Computed values

[r2SCAN+rVV10] PhSH adsorbed on hydroxylated monoclinic ZrO2(-111), with 4.5 bridging OH per nm², molecularly adsorbed at 0.75 per nm² (remark: at best metastable, as a reacted form is lower in r2SCAN+rVV10): shortest S_ads–Zr_surf bond distance = 2.92 Å